First-principles data

Calculations on a shorted capacitor of polar (Pca21) Hf0.5Zr0.5O2 (001) between Si-ended CoSi2(001) electrodes (8 cation planes thick, ordered alloy, fluorite-type CoSi2 strained to fit the film, abrupt single-domain model, polarization counted from cubic fluorite, with 1/2 N added for each outermost cation at its top interface, at the top electrode) with PBEsol on r²SCAN+rVV10 geometries (remark: the same calculation in r2SCAN+rVV10 missed its lab check; the electrode is strained by up to 5.1%; includes any change in the interface's bonding) yield an electron barrier change ΔΦn upon polarization switching (away from the electrode minus toward it) of 0.20 eV. With r²SCAN on r²SCAN+rVV10 geometries, we obtain for a surface Si atom (bonded to 3 N, and to P of the adsorbate; 0.2 Å above the adsorbate-free surface's top heavy atom) beside intact adsorbed PH3 on bare β-Si3N4(10-10) (coverage 0.76 per nm²) a Q_Bader of Si (ground state) of 3.00 e and a QTAIM charge of Si in the presence of the core hole, including the hole's charge of 2.72 e. With r²SCAN-D4/SMD//B3LYP-D4, we obtain for the aqueous cleavage of the Si-N bond of Si(SiH3)3-NHSiH3 (a cluster model of silicon-rich nitride) by HF (3 further explicit waters, etchant at 1 mol/L, associative path) (remark: this method missed its lab check; the change with temperature is unreliable; ωB97M-V's Si-N barriers are far below those from measured etch rates) a lg(k/s⁻¹) per bond from Eyring theory at 80 °C and c(etchant) = 1 mol/L of 2.4. With BEEF-vdW on rescaled rev-vdW-DF2 geometries, we obtain for one substitutional zinc atom on the molybdenum sublattice 2.3 Å beneath the Mo/Si-terminated (110) facet of tetragonal-phase MoSi₂ (remark: the same calculation in rev-vdW-DF2 missed its lab check on pure metals) a substitution energy of Zn for Mo relative to bulk Zn and bulk Mo of 3.52 eV and a segregation energy relative to the equivalent site 4.6 Å below the surface (negative if this site is favored) of -0.28 eV. Calculations on a Zn atom (bonded to 4 O; 2.69 Å from the defect) at interstitial H (charge -1; as H on metal; nearest metals Zn at 1.7 Å, Zn at 1.8 Å, Zn at 2.3 Å, Zn at 2.4 Å and Zn at 2.7 Å) in amorphous Ga-Zn mixed oxide with a molar Ga-to-Zn ratio of 1:1 with HSE06 on r²SCAN geometries (remark: such values missed their lab check; a learned potential made the glass; usually not the lowest form at this charge; includes a lasting rearrangement of the glass) yield a zinc-67 quadrupolar coupling C_Q of 13.9 MHz. Calculations on an As vacancy near the interface of pseudomorphic In₀.₅Ga₀.₅As on InP(001) (depth in In₀.₅Ga₀.₅As = 3.7 Å relative to interface 1, first-shell neighbours 2×Ga, 2×In) with HSE06 (remark: one site in one model; a metastable level; this method missed its lab check) yield a +3/+2 CTL relative to the In₀.₅Ga₀.₅As VBM of 0.05 eV, a (+3/+2) charge transition level below the CBM of In₀.₅Ga₀.₅As of 0.46 eV, a +3/+2 CTL relative to the InP VBM of 0.52 eV and a (+3/+2) charge transition level below the CBM of InP of 0.80 eV. Calculations on a free-standing 1.24 nm thick (010) film of TiSi2 in Fddd (with a the shortest axis and c the longest, 18 atomic layers, both faces Si-terminated and cut 0.72 Å above the next Ti layer, with 4.9 H atoms/nm² adsorbed in an ordered layer on the top face, 300 K, current along [100]) with r2SCAN (remark: not checked against measurements) yield a G_ball/W (ΔEF = -0.2 eV) of 8.43 G₀/nm, a G_ball/W (ΔEF = -0.1 eV) of 7.97 G₀/nm, a G_ball/W (ΔEF = +0.1 eV) of 7.48 G₀/nm and a G_ball/W (ΔEF = +0.2 eV) of 7.11 G₀/nm. With DD-PBE0 on HSE06 geometries, we obtain for the Mn_Ga-F_N complex in wurtzite gallium mononitride (charge +1, spin 5/2, about Cs symmetry, nucleus: Ga with 4 N at 1.92 to 1.96 Å, 3.08 Å from the atom with the most spin, mean of 2 alike) (remark: the isotropic part lacks core polarization) a Fermi contact term for ⁶⁹Ga of 6.59 MHz and a b(⁶⁹Ga) (axial hf term, A∥ = a + 2b) of 0.68 MHz.